{"formula": "LiNaTe2Zn", "sg": "P3m1, trigonal", "xc": "G0W0@r2SCAN (with r2SCAN's spin-orbit coupling added)", "theoretical least direct gap by G0W0 with spin-orbit coupling [eV]": 2.18, "theoretical excess of the least direct gap over the band gap by G0W0 with spin-orbit coupling [eV]": 0.00}
{"formula": "TiTe3", "sg": "P21/m", "case": "(100) surface", "xc": "optB86b-vdW", "work function [eV]": 4.84}
{"formula": "Al2Ti7O15", "sg": "C2/m", "case": "(100) surface, slab: large", "xc": "r²SCAN", "adsorption energy of F by r2SCAN [eV]": -2.236}
{"formula": "Nb3Be3B", "sg": "Cmcm", "xc": "r²SCAN", "energy of formation [eV/atom]": -0.40}
{"formula": "neodymium oxysulfide", "sg": "P-3m1, trigonal", "xc": "r²SCAN", "remark": "4f moments left out", "net moment [μB/atom]": 0.00}
{"formula": "AuCd2K", "sg": "R3m, rhombohedral", "case": "neutral Vac_Cd, at the Cd-rich extreme", "xc": "r²SCAN", "defect formation energy [eV]": 0.54}
{"formula": "Mg2SnGeP4", "sg": "I-4", "xc": "r2SCANh", "volume [Å³/atom]": 23.4}
{"formula": "AlCo2Fe2", "sg": "R-3m, rhombohedral", "case": "neutral Vac_Co", "xc": "r²SCAN", "change of the net moment by a vacancy [μB]": -1.45}
{"formula": "Mn3In2F8", "sg": "C2/m", "xc": "r2SCAN+U+rVV10", "energy of formation [eV/atom]": -2.53}
{"formula": "Mg2Ag5Sn", "sg": "P4/mmm", "case": "(112) surface", "xc": "r²SCAN", "adsorption energy of whole H2O in r2SCAN [eV]": -0.68}
{"formula": "dolomite-type B2MgO6Sn", "xc": "HSE", "complexity factor of the electrons in HSE06": 1.1, "electron mass in HSE06, in the lightest direction [mₑ]": 0.57, "electron mass in HSE06, in the heaviest direction [mₑ]": 1.37, "least vertical distance from the electrons' band to the next, near its edge, in HSE06 [eV]": 2.71, "assured complexity factor of the electrons in HSE06": 1.1, "assured density-of-states mass of the electrons in HSE06 [mₑ]": 0.74}
{"formula": "BiGa2S4(210) surface", "sg": "P4/nnc, tetragonal", "xc": "r²SCAN", "surface energy [J/m2]": 0.35}